DFT results

1. GeHfNi in F-43m, -2.4% biaxial strain parallel to (001): WC electron effective mass 0.65 electron masses